First-principles data

a slab model of the monoclinic HfO₂ (110) surface (P21/c, free-standing, 8 cation layers) (O → NH substitution, 1 per 38 Å² on each side) was studied in r2SCAN+rVV10 (remark: not checked against measurements), where its mean cation–NH bond distance for 3-fold coordinated NH at the surface equals 2.21 Å, its average Bader charge on surface NH groups coordinated to 3 metal atoms equals -1.20 e, its average bond length of 2-fold coordinated surface O equals 1.98 Å, its avg. Bader charge of surface O (CN = 2) equals -1.25 e, its average bond length of 3-fold coordinated surface O equals 2.09 Å and its avg. Bader charge of surface O (CN = 3) equals -1.31 e.
Within r2SCAN+rVV10, a slab model of the monoclinic Hf₀.₅Zr₀.₅O₂ (110) surface (P21/c, free-standing, 8 cation layers) (Hf and Zr alternating plane by plane, 3 surface O swapped one-for-one for NH on each side of a cell of area 38 Å²) (remark: not checked against measurements) is found to have a mean cation–NH bond distance for 3-fold coordinated NH at the surface of 2.23 Å, an average Bader charge on surface NH groups coordinated to 3 metal atoms of -1.21 e, a mean cation–NH₂ bond distance for 2-fold coordinated NH₂ at the surface of 2.31 Å, an average Bader charge on surface NH₂ groups coordinated to 2 metal atoms of -0.65 e, an average bond length of 3-fold coordinated surface O of 2.13 Å and an avg. Bader charge of surface O (CN = 3) of -1.33 e.
a slab model of the monoclinic ZrO₂ (110) surface (P21/c, free-standing, 8 cation layers) (O → NH substitution, 3 per 39 Å² on each side) was studied in r2SCAN+rVV10 (remark: not checked against measurements), where its mean cation–NH bond distance for 3-fold coordinated NH at the surface equals 2.23 Å, its average Bader charge on surface NH groups coordinated to 3 metal atoms equals -1.22 e, its mean cation–NH₂ bond distance for 2-fold coordinated NH₂ at the surface equals 2.33 Å, its average Bader charge on surface NH₂ groups coordinated to 2 metal atoms equals -0.66 e, its average bond length of 3-fold coordinated surface O equals 2.14 Å and its avg. Bader charge of surface O (CN = 3) equals -1.34 e.